Simulation summary

formula  space group  system  method  remark  result
monoclinic ZrO2  P21/c  Pt at the Zr position (Pt_{Zr}), charge -3, spin 1/2, about C1 symmetry, nucleus: O with 3 Zr at 2.10 to 2.19 Å and 1 Pt at 2.33 Å, 2.33 Å from the atom with the most spin  PBEsol on HSE06 geometries  this charge is never the stable one  isotropic ¹⁷O hyperfine constant A_iso -72.9 MHz; axial component of the ¹⁷O hyperfine tensor, (A∥ − A_iso)/2 -23.3 MHz; electric quadrupole interaction constant eQV_zz/h of O-17 -2.10 MHz; atomic spin population (Voronoi partitioning) 0.154 electrons
m-HfO2  -  C–Sr defect pair (C_{O}–Sr_{Hf}), charge -1, spin 1/2, on the O site with 3 Hf at a mean 2.08 Å, about C1 symmetry, nucleus: O with 3 Hf at 2.04 to 2.15 Å, 2.71 Å from the atom with the most spin  r2SCAN on HSE06 geometries  in a test radical the isotropic part was over 25% off the all-electron value  isotropic ¹⁷O hyperfine constant A_iso -12.8 MHz; axial component of the ¹⁷O hyperfine tensor, (A∥ − A_iso)/2 -4.67 MHz
rutile GeO2  P42/mnm  Tc at the Ge position (Tc_{Ge}), charge +1, spin 1, about C2h symmetry, nucleus: O with 1 Tc at 1.91 Å and 2 Ge at 1.91 to 1.95 Å, 1.91 Å from the atom with the most spin, mean of 2 alike  HSE06 hybrid DFT  the ground state is unsure  isotropic ¹⁷O hyperfine constant A_iso 0.45 MHz; axial component of the ¹⁷O hyperfine tensor, (A∥ − A_iso)/2 1.91 MHz; electric quadrupole interaction constant eQV_zz/h of O-17 4.30 MHz; asymmetry of the EFG tensor 0.43; atomic spin population (Voronoi partitioning) 0.050 electrons; atomic p spin population ρp (PAW sphere) 0.017 electrons
quartz (SiO2)  P3221  Hf–Cu defect pair (Hf_{Si}–Cu_{i}), charge +2, spin 1/2, about C1 symmetry, nucleus: O with 2 Si at 1.65 to 1.66 Å and 1 Cu at 2.24 Å, 2.24 Å from the atom with the most spin  PBEsol on HSE06 geometries  -  isotropic ¹⁷O hyperfine constant A_iso -19.2 MHz; axial component of the ¹⁷O hyperfine tensor, (A∥ − A_iso)/2 -8.66 MHz; atomic spin population (Voronoi partitioning) 0.048 electrons
cubic Y2O3  -  N–H defect pair (N_{O}–H_{i}), charge +1, spin 1/2, about C1 symmetry, nucleus: O with 4 Y at 2.19 to 2.31 Å, 4.55 Å from the atom with the most spin  DD-PBE0 on HSE06 geometries  this charge is never the stable one  isotropic ¹⁷O hyperfine constant A_iso -4.30 MHz; axial component of the ¹⁷O hyperfine tensor, (A∥ − A_iso)/2 -4.02 MHz; electric quadrupole interaction constant eQV_zz/h of O-17 -0.86 MHz; atomic spin population (Voronoi partitioning) 0.023 electrons
β-Si3N4  -  Mg–O defect pair (Mg_{Si}–O_{i}), charge -1, spin 1/2, about Cs symmetry, nucleus: O with 1 N at 1.34 Å and 1 Mg at 2.25 Å, part of the defect and with the most spin  r2SCAN on HSE06 geometries  in a test radical the isotropic part was over 25% off the all-electron value  isotropic ¹⁷O hyperfine constant A_iso -69.0 MHz; axial component of the ¹⁷O hyperfine tensor, (A∥ − A_iso)/2 -95.7 MHz
alpha-Al2O3  R-3c  Ca on Al's site, charge 0, spin 1/2, about C1 symmetry, nucleus: O with 4 Al at 1.87 to 2.15 Å and 1 O at 2.12 Å, 2.12 Å from the atom with the most spin  r2SCAN on HSE06 geometries  in a test radical the isotropic part was over 25% off the all-electron value  isotropic ¹⁷O hyperfine constant A_iso -76.0 MHz; axial component of the ¹⁷O hyperfine tensor, (A∥ − A_iso)/2 -68.2 MHz
β-Ga2O3  -  Ag at the Ga position (Ag_{Ga}), charge +1, spin 1/2, on the Ga site with 6 O at a mean 2.00 Å, about C1 symmetry, nucleus: O with 3 Ga at 1.92 to 2.13 Å and 1 Ag at 2.04 Å, 2.7 Å from the atom with the most spin  DD-PBE0 on HSE06 geometries  -  isotropic ¹⁷O hyperfine constant A_iso -13.9 MHz; axial component of the ¹⁷O hyperfine tensor, (A∥ − A_iso)/2 -7.32 MHz; electric quadrupole interaction constant eQV_zz/h of O-17 -5.36 MHz; atomic spin population (Voronoi partitioning) 0.039 electrons
B1 MgO  -  Ni at the Mg position (Ni_{Mg}), charge 0, spin 1, about Oh symmetry, nucleus: O with 5 Mg at 2.10 Å and 1 Ni at 2.11 Å, 2.11 Å from the atom with the most spin, mean of 6 alike  PBEsol on HSE06 geometries  -  isotropic ¹⁷O hyperfine constant A_iso -19.0 MHz; axial component of the ¹⁷O hyperfine tensor, (A∥ − A_iso)/2 -6.49 MHz; electric quadrupole interaction constant eQV_zz/h of O-17 -2.10 MHz; atomic spin population (Voronoi partitioning) 0.068 electrons
anatase TiO2  I41/amd  Co on Ti's site, charge 0, spin 1/2, about C2v symmetry, nucleus: O with 2 Ti at 1.90 to 1.98 Å and 1 Co at 1.91 Å, 1.91 Å from the atom with the most spin, mean of 2 alike  r2SCAN on HSE06 geometries  a lower, rearranged state exists; in a test radical the isotropic part was over 25% off the all-electron value  isotropic ¹⁷O hyperfine constant A_iso 3.29 MHz; axial component of the ¹⁷O hyperfine tensor, (A∥ − A_iso)/2 3.61 MHz
wurtzite ZnO  P63mc  Os on Zn's site, charge +1, spin 3/2, about Cs symmetry, nucleus: O with 3 Zn at 1.95 to 1.97 Å and 1 Os at 2.25 Å, 2.25 Å from the atom with the most spin  r2SCAN on HSE06 geometries  the ground state is unsure; in a test radical the isotropic part was over 25% off the all-electron value  isotropic ¹⁷O hyperfine constant A_iso -46.2 MHz; axial component of the ¹⁷O hyperfine tensor, (A∥ − A_iso)/2 -5.11 MHz
ordered Hf0.5Zr0.5O2  Pc  W–H defect pair (W_{Hf}–H_{i}), polar orthorhombic phase, Hf and Zr in alternate (001) planes, charge -1, spin 1, about C1 symmetry, nucleus: O with 2 Zr at 2.01 to 2.14 Å, 1 W at 2.05 Å and 1 H at 2.30 Å, 2.05 Å from the atom with the most spin  r2SCAN on HSE06 geometries  in a test radical the isotropic part was over 25% off the all-electron value  isotropic ¹⁷O hyperfine constant A_iso -9.60 MHz; axial component of the ¹⁷O hyperfine tensor, (A∥ − A_iso)/2 3.18 MHz
zircon-type HfSiO4  -  P–H defect pair (P_{Si}–H_{i}), charge -1, spin 1/2, about C1 symmetry, nucleus: O with 1 P at 1.78 Å and 2 Hf at 2.09 to 2.23 Å, 1.78 Å from the atom with the most spin  PBEsol on HSE06 geometries  this charge is never the stable one  isotropic ¹⁷O hyperfine constant A_iso -101 MHz; axial component of the ¹⁷O hyperfine tensor, (A∥ − A_iso)/2 -10.8 MHz; electric quadrupole interaction constant eQV_zz/h of O-17 -4.83 MHz; atomic spin population (Voronoi partitioning) 0.090 electrons
rutile SnO2  P42/mnm  Ca at the Sn position (Ca_{Sn}), charge -1, spin 1/2, about Cs symmetry, nucleus: O with 3 Sn at 2.07 to 2.10 Å, 2.84 Å from the atom with the most spin, mean of 2 alike  HSE06 hybrid DFT  -  isotropic ¹⁷O hyperfine constant A_iso -2.56 MHz; axial component of the ¹⁷O hyperfine tensor, (A∥ − A_iso)/2 -4.18 MHz; electric quadrupole interaction constant eQV_zz/h of O-17 6.36 MHz; asymmetry of the EFG tensor 0.17; atomic spin population (Voronoi partitioning) 0.021 electrons; net s-electron spin within the atom's projector augmented-wave sphere 0.001 electrons
tetragonal SrTiO3  I4/mcm  Os on Ti's site, charge +1, spin 3/2, about C1 symmetry, nucleus: O with 1 Os at 1.93 Å, 1 Ti at 2.05 Å and 2 Sr at 2.66 to 2.76 Å, 1.93 Å from the atom with the most spin, mean of 2 alike  r2SCAN on HSE06 geometries  some of the distortion may be the host's own; in a test radical the isotropic part was over 25% off the all-electron value  isotropic ¹⁷O hyperfine constant A_iso -6.29 MHz; axial component of the ¹⁷O hyperfine tensor, (A∥ − A_iso)/2 4.02 MHz
bixbyite In2O3  Ia-3  Hf–O defect pair (Hf_{In}–O_{i}), charge 0, spin 1/2, on the In site with 6 O at a mean 2.19 Å, about C1 symmetry, nucleus: O with 1 Hf at 2.01 Å, 1 O at 2.09 Å and 1 In at 2.10 Å, part of the defect and with the most spin  r2SCAN on HSE06 geometries  this charge is never the stable one; in a test radical the isotropic part was over 25% off the all-electron value  isotropic ¹⁷O hyperfine constant A_iso -80.0 MHz; axial component of the ¹⁷O hyperfine tensor, (A∥ − A_iso)/2 -88.4 MHz